Q: What does r2SCAN give for Ag at the Y position in monoclinic YAl3N4 in Cm, no. 8 (ordered phase of the alloy)?
A: The minimum Ag–N interatomic distance in charge state +2 is 2.06 Å, the displacement of Ag from the lattice site in charge state +2 is 0.68 Å, the minimum Ag–N interatomic distance in charge state 0 is 2.11 Å and the displacement of Ag from the lattice site in charge state 0 is 0.09 Å.